NaYBr4 (P2/m) / PBE / density: 2.50 g/cm³ / energy above competing phases: 20 meV/atom / cohesive energy: 3.59 eV/atom